DFT results

According to revPBE, the (11-20) surface plane of niggliite (PtSn) (6.2 Å film) has a density of states within about 0.2 eV of the Fermi level of 0.411 states/eV per atom.

At the DFT-LDA level, ordered Hf0.5Ti0.5Ge(010) (space group Amm2) (3.8 Å film) (remark: doubtful: it includes the strain energy of another functional's geometry) shows a surface energy of 2.11 J/m².

At the DFT (PBEsol) level, CaF2-type CoSi2(111) (15.3 Å film) shows a density of states within about 0.2 eV of the Fermi level of 0.463 states/eV per atom.

At the MACE-MPA-0 (machine-learned potential) level, the (11-20) surface of ZrTiNbN3 (space group P3m1) (4.6 Å film) shows a surface energy of 2.37 J/m².

According to PBE+D3(BJ), a two-dimensional (2D) nanosheet of ordered MoS0.25Se0.25Te1.5 (space group Pm) (2 layers) (remark: doubtful) has a work function of 4.70 eV.

According to DFT (PBEsol), Ba2SrCl6 (space group P-62m) has a mean electronic relative permittivity of 3.429, a long-wavelength refractive index (mean over directions) of 1.852 and a birefringence (extraordinary less ordinary index) of -0.033.

At the DFT (PBEsol) level, TiWCr2C2(110) (space group P4mm) (8.5 Å film) (remark: doubtful) shows a density of states within about 0.2 eV of the Fermi level of 0.706 states/eV per atom.

According to LAK, AlSb(110) (15.2 Å film) has a calculated band gap of 0.91 eV. Measurements on bulk AlSb (sphalerite, F-43m) find a band gap of 1.58 eV (300 K, indirect).

At the DFT (PBE) level, Ti2NbVO8 (space group Immm) shows a net magnetic moment of 0.17 μB per atom.

At the DFT-LDA level, a neutral Cd vacancy defect in CdH2O2 (space group P-3m1) (30-atom cell, from the pure elements) (remark: doubtful: it includes the strain energy of another functional's geometry) shows a formation energy of 5.58 eV.

According to MACE-MPA-0+D3(BJ) (machine-learned potential), a two-dimensional (2D) nanosheet of ordered Mg0.5Zn0.5H2O2 (space group P2/m) (2 layers) has a cleavage energy of 0.39 J/m².

According to DFT (PBEsol), the (010) surface of Ir2Se3 (space group Pbcn) (12.6 Å film) has a work function of 5.09 eV.

According to DFT (PBEsol), HP3-SiS2(110) (7.6 Å film) has an electron affinity of 4.42 eV.

At the PET-MAD-S 1.6 (machine-learned potential) level, Au2Cu2InSn (space group I4mm) shows a lowest optical phonon at the zone centre (negative if imaginary) of 37.90 cm⁻¹.

According to GFN1-xTB (tight binding), CdGa2O4 (space group R3m) has a bulk modulus of 51 GPa.

According to DFT-LDA, zinc-blende HgSe has a highest zone-centre vibration of the computed cell of 176.3 cm⁻¹.

At the DFT (PBEsol) level, Ca replacing Y in YHfC4 (space group Pmmm) (16.7% Ca) shows a density of states within about 0.4 eV of the Fermi level of 0.215 states/eV per atom.

According to DFT (PBE), ordered Sn0.25Ge0.75S0.5Te0.5 (space group Pm) has a density of 5.201 g/cm³, a mean distance to the nearest neighbour of 2.653 Å, a lattice constant a of 6.084 Å, a lattice constant b of 4.078 Å, a lattice constant c of 8.525 Å and a β of the conventional cell of 98.06 °.

At the MS2 level, the (0001) surface of corundum-type In2O3 (space group R-3c) (9.7 Å film) (remark: doubtful: it includes the strain energy of another functional's geometry) shows a surface energy of 1.26 J/m².

At the MACE-MPA-0+D3(BJ) (machine-learned potential) level, ordered Hf2.5Zr0.5SiO8 (space group I-4m2) shows a transverse speed of sound in a polycrystal of 3.294 km/s and an elastic Debye temperature of 502.2 K.

At the AM05+U level, MgZn3Cd2O6 (space group Cm) (remark: doubtful: it includes the strain energy of another functional's geometry) shows an energy of mixing from MgZn5O6 and MgCd5O6 in the Cm structure of 15.42 meV/atom.

At the DFT-LDA level, a thin (10-10)-oriented layer of Fe2Ni (about 10 Å thick ({211} on the underlying cubic axes), with Ru for the outermost Fe) shows a mean distance to the nearest neighbour of 2.346 Å, a height between the outermost atoms of 9.152 Å and a distance from a replaced site to the nearest atom of the rest of the film of 2.313 Å.

At the DFT (PBEsol) level, Zn2Ti3O8(0001) (space group R-3m) (9.4 Å film) shows a surface energy of 0.28 J/m².

At the HSE03 level, SnGe2SSe2(11-20) (space group P3m1) (5.9 Å film) shows a calculated smallest direct gap of 0.912 eV.